Calculated properties

PBEsol run on Li2Al (space group Cmcm, No. 63) finished: lowest q = 0 optical phonon frequency ν_opt (minus sign if imaginary) = 109.1 cm^-1
rVV10 run on Hf3TeSe8 (space group R-3m) finished: CBM effective mass = 0.44 mₑ